{"compound": "orthorhombic Mn₅ZrO₈", "space_group": "C222₁", "method": "r²SCAN", "max. atomic moment [Bohr magnetons]": 4.04, "saturation magnetization [T]": 0.00, "energy of the lowest non-ferromagnetic order relative to the ferromagnetic state [meV per magnetic atom]": -66}
{"compound": "monoclinic SrY₂Se₄", "space_group": "P2/m", "method": "r²SCAN", "net spin moment [μB per atom]": 0.00}
{"compound": "TlTiTe2", "space_group": "P-3m1", "method": "r²SCAN", "V/N [Å³/atom]": 29.3}
{"compound": "tetragonal ZnZrN₂", "space_group": "I4₁/amd", "method": "HSE06", "calculated bandgap [eV]": 1.78}
{"compound": "trigonal FeIn₂Te₄", "space_group": "P3̄m1", "method": "r²SCAN+rVV10", "volumetric mass density [g cm⁻³]": 5.79, "signed distance to the hull of all other phases (positive above) [meV/atom]": 58, "cohesion energy [eV atom⁻¹]": 3.16}
{"compound": "rhombohedral Mn₆O₆TeF₆", "space_group": "R3̄", "method": "HSE06", "calculated direct gap Eg^dir [eV]": 3.44}
{"compound": "orthorhombic Cu₂O₃", "space_group": "Fdd2", "system": "(310) face", "method": "r²SCAN", "surface energy per unit area [J m⁻²]": 0.96}
{"compound": "calcite-type AlBO₃", "method": "AFQMC on cohesion (with the RPA's size correction)", "E_coh (AFQMC) [eV atom⁻¹]": 6.60, "relative correlation contribution to the cohesive energy [%]": 28}
{"compound": "hexagonal MgMn₂Se₃", "space_group": "P6₃/mcm", "method": "r²SCAN", "shear elastic modulus [GPa]": 34, "modulus of elasticity [GPa]": 88}
{"compound": "triclinic Zr₃O₇", "space_group": "P1̄", "method": "r²SCAN+rVV10", "ΔHf [eV atom⁻¹]": -3.39}
{"compound": "orthorhombic KCaAl₂F₉", "space_group": "C222₁", "method": "r²SCAN", "ΔHf [eV atom⁻¹]": -3.86}
{"compound": "tetragonal GdBi₃O₆", "space_group": "I4̄2m", "method": "r²SCAN+rVV10", "remark": "the magnetic order is undecided", "max. atomic moment [Bohr magnetons]": 6.86, "saturation magnetization [T]": 0.00, "energy of the lowest non-ferromagnetic order relative to the ferromagnetic state [meV per magnetic atom]": -1}